{"formula": "InGaZnO4", "sg": "P2/m", "case": "Al_Ga-F_i, Ga and Zn ordered in rows, charge +2, spin 3/2, about C1 symmetry, nucleus: O with 1 Ga at 1.85 Å and 1 Al at 1.96 Å, with the most spin", "xc": "hybrid DFT (HSE06)", "net p spin on the atom (in its PAW sphere) [electrons]": 0.608}
{"formula": "monoclinic HfO2", "sg": "P2_1/c", "case": "point defect Ni_i, charge -1, spin 1/2, about C1 symmetry, nucleus: O with 4 Hf at 2.10 to 2.26 Å and 1 Ni at 2.14 Å, 2.14 Å from the atom with the most spin", "xc": "hybrid DFT (HSE06)", "remark": "this charge is never the stable one", "net p spin on the atom (in its PAW sphere) [electrons]": 0.044}
{"formula": "2H-AlN", "case": "point defect As_N, charge +2, spin 1, about Cs symmetry, nucleus: N with 4 Al at 1.86 to 1.92 Å, 3.01 Å from the atom with the most spin, mean of 2 alike", "xc": "hybrid DFT (HSE06)", "net p spin on the atom (in its PAW sphere) [electrons]": 0.075}
{"formula": "β-Si3N4", "case": "point defect Mg_Si, charge -1, spin 1/2, about Cs symmetry, nucleus: N with 3 Si at 1.74 to 1.77 Å, 2.85 Å from the atom with the most spin, mean of 2 alike", "xc": "hybrid DFT (HSE06)", "net p spin on the atom (in its PAW sphere) [electrons]": 0.059}
{"formula": "quartz (SiO2)", "sg": "P3_221", "case": "point defect C_i, charge +1, spin 1/2, about C1 symmetry, nucleus: O with 2 Si at 1.58 to 1.63 Å, 3.67 Å from the atom with the most spin", "xc": "hybrid DFT (HSE06)", "remark": "a lower, rearranged state exists", "net p spin on the atom (in its PAW sphere) [electrons]": 0.014}
{"formula": "MgO", "sg": "Fm-3m", "case": "vacancy of O next to a vacancy of O, charge +1, spin 1/2, about D2h symmetry, nucleus: O with 6 Mg at 2.09 to 2.12 Å, 3.7 Å from the atom with the most spin, mean of 4 alike", "xc": "hybrid DFT (HSE06)", "net p spin on the atom (in its PAW sphere) [electrons]": 0.003}
{"formula": "zincite (ZnO)", "case": "N_O-V_Zn, charge -2, spin 1/2, about Cs symmetry, nucleus: N with 3 Zn at 1.90 to 1.91 Å, part of the defect and with the most spin", "xc": "hybrid DFT (HSE06)", "net p spin on the atom (in its PAW sphere) [electrons]": 0.557}
{"formula": "monoclinic ZrO2", "case": "point defect Fe_Zr, charge 0, spin 2, about C1 symmetry, nucleus: O with 1 Fe at 1.82 Å and 2 Zr at 2.15 to 2.20 Å, 1.82 Å from the atom with the most spin", "xc": "hybrid DFT (HSE06)", "remark": "the ground state is unsure", "net p spin on the atom (in its PAW sphere) [electrons]": 0.041}
{"formula": "HfZrO4", "sg": "Pc", "case": "point defect O_i, polar orthorhombic phase, Hf and Zr in alternate (001) planes, charge +1, spin 1/2, about C1 symmetry, nucleus: O with 2 Hf at 2.06 to 2.16 Å and 1 Zr at 2.14 Å, 2.54 Å from the atom with the most spin", "xc": "hybrid DFT (HSE06)", "remark": "this charge is never the stable one", "net p spin on the atom (in its PAW sphere) [electrons]": 0.030}
{"formula": "α-Al2O3", "sg": "R-3c", "case": "point defect Zn_Al, charge 0, spin 1/2, about C1 symmetry, nucleus: O with 3 Al at 1.89 to 1.99 Å and 1 Zn at 2.08 Å, with the most spin", "xc": "hybrid DFT (HSE06)", "net p spin on the atom (in its PAW sphere) [electrons]": 0.300}
{"formula": "wurtzite GaN", "case": "point defect N_Ga, charge +3, spin 1/2, about Cs symmetry, nucleus: N with 3 N at 1.30 to 1.39 Å, part of the defect, 2.92 Å from the atom with the most spin", "xc": "hybrid DFT (HSE06)", "net p spin on the atom (in its PAW sphere) [electrons]": 0.004}
{"formula": "monoclinic Ga2O3", "case": "F_O-V_Ga, charge +1, spin 3/2, on the Ga site with 4 O at a mean 1.84 Å and the O site with 3 Ga at a mean 1.91 Å, about Cs symmetry, nucleus: O with 3 Ga at 2.01 to 2.06 Å, 3.03 Å from the atom with the most spin", "xc": "hybrid DFT (HSE06)", "remark": "the ground state is unsure", "net p spin on the atom (in its PAW sphere) [electrons]": 0.698}
{"formula": "sinoite (Si2N2O)", "case": "point defect Zn_Si, charge 0, spin 1, about C1 symmetry, nucleus: N with 2 Si at 1.73 to 1.74 Å and 1 Zn at 1.99 Å, with the most spin, mean of 2 alike", "xc": "hybrid DFT (HSE06)", "net p spin on the atom (in its PAW sphere) [electrons]": 0.510}
{"formula": "HfSiO4", "sg": "I41/amd", "case": "vacancy of Hf, charge +2, spin 1, about C2 symmetry, nucleus: O with 1 Si at 1.70 Å and 1 Hf at 2.34 Å, with the most spin, mean of 2 alike", "xc": "hybrid DFT (HSE06)", "remark": "the state is in doubt", "net p spin on the atom (in its PAW sphere) [electrons]": 0.697}
{"formula": "rutile TiO2", "case": "point defect Ga_Ti, charge +1, spin 1, about Cs symmetry, nucleus: O with 3 Ti at 1.92 to 2.02 Å, 2.75 Å from the atom with the most spin, mean of 4 alike", "xc": "hybrid DFT (HSE06)", "net p spin on the atom (in its PAW sphere) [electrons]": 0.018}